Computed values

| compound | space group | case | theory | remark | result |
|---|---|---|---|---|---|
| TaN | P6_3/mmc | -1% biaxial strain in the (11-20) plane | r2SCAN meta-GGA | - | DOS near EF (about ±0.2 eV) 0.143 states/eV per atom; energy relative to the unstrained structure 5.010 meV atom⁻¹; average in-plane stress (σxx + σyy)/2 (tensile > 0) -7.334 GPa |
| VN | P6_3/mmc | +1% biaxial strain in the (0001) plane, other dimensions held | DFT (PBE) | - | DOS near EF (about ±0.2 eV) 0.414 states/eV per atom; average Fermi velocity 2.721 10⁵ m/s; energy relative to the unstrained structure 4.373 meV atom⁻¹; average in-plane stress (σxx + σyy)/2 (tensile > 0) 7.419 GPa |
| Ni2CoCrB4 | Pm | - | r2SCAN meta-GGA | - | DOS near EF (about ±0.2 eV) 0.477 states/eV per atom |
| WN | P6_3mc | +1.5% shear strain between [0001] and [1-100] | DFT (PBEsol) | - | DOS near EF (about ±0.2 eV) 0.672 states/eV per atom; average Fermi velocity 3.962 10⁵ m/s; energy relative to the unstrained structure 0.535 meV atom⁻¹; shear stress 0.943 GPa |
| HfCuN2 | P3m1 | -1.5% uniaxial strain along [0001] | DFT (PBE) | - | DOS near EF (about ±0.2 eV) 0.876 states/eV per atom; average Fermi velocity 2.466 10⁵ m/s; energy relative to the unstrained structure 2.511 meV atom⁻¹ |
| Ga2InN2As | P3m1 | - | DFT (PBEsol) | - | DOS near EF (about ±0.2 eV) 0.094 states/eV per atom |
| PbZnSc2 | P4/mmm | - | DFT (PBEsol) | - | DOS near EF (about ±0.2 eV) 0.644 states/eV per atom; average Fermi velocity 3.152 10⁵ m/s |
| ordered Ge0.125Sn0.875 | P-43m | -1.6% uniaxial strain along [110] | r2SCAN meta-GGA | - | DOS near EF (about ±0.2 eV) 0.054 states/eV per atom; energy relative to the unstrained structure 2.013 meV atom⁻¹; uniaxial stress (tension positive) -1.155 GPa |
| Nb3TaAsP3 | Cm | +3% biaxial strain in the (001) plane | SCAN | doubtful | DOS near EF (about ±0.2 eV) 0.130 states/eV per atom |
| SnVSr2S6 | P-3m1 | at 4.5 GPa | DFT (PBEsol) | - | DOS near EF (about ±0.2 eV) 0.311 states/eV per atom; spin polarization P close to the Fermi level 87.14 %; maximum local spin moment 1.021 μ_B |
| Ag6AuPd | P4/mmm | -1.6% biaxial strain in the (001) plane | WC | - | DOS near EF (about ±0.2 eV) 0.219 states/eV per atom |
| TiMoSe4 | P-6m2 | +1.5% shear strain between [0001] and [11-20] | PBE+D3(BJ) | doubtful | DOS near EF (about ±0.2 eV) 0.230 states/eV per atom |